DFT results

Formula & Symmetry & System & Method & Remark & Energy relative to the C2/m order with 33% unlike pairs [meV/atom] \\
\hline
ordered Hf0.5Zr0.5S2 & P-1 & - & rev-vdW-DF2 & doubtful: it relaxed to a cell whose proportions differ from the given one's by over 8% & 0.233 \\
ordered Sc0.375In0.25Al0.375N & Cm & Cm-type order, 50% pairs of dissimilar atoms & HSEsol & doubtful: it includes the strain energy of another functional's geometry & -0.647 \\
C3Hf8N3 & Cm & Cm-type order, 50% pairs of dissimilar atoms & MS2 & doubtful: it includes the strain energy of another functional's geometry & -8.180 \\